Computed values

Within r2SCAN meta-GGA, Mg(HSeO3)2 (space group P21/c) is found to have an elastic constant (C46) of 0.8 GPa.

NaBa2ReN4 (space group P21/m) was studied in r2SCAN meta-GGA, where its elastic constant (C44) equals 35.4 GPa, its elastic constant (C55) equals 30.5 GPa, its elastic constant (C66) equals 13.5 GPa, its elastic constant (C15) equals -4.3 GPa, its elastic constant (C25) equals -4.7 GPa and its elastic constant (C35) equals -20.1 GPa.